Crystal & Symmetry & Method & Calculated least direct gap [eV] \\
\hline
In2(N2H6)F8·2H2O & P-1 & r2SCAN+rVV10 & 5.84 \\